DFT results

| crystal | case | functional | remark | ionisation energy [eV] |
|---|---|---|---|---|
| HfSSe | 2D slab | DFT (PBE) | - | 6.00 |
| BiSbS3 | 2D slab | r2SCAN meta-GGA | doubtful | 6.39 |
| GST124 | 2D slab | HSEsol | doubtful | 4.91 |
| Zr2S3Se | 2D slab | DFT (PBE) | - | 5.93 |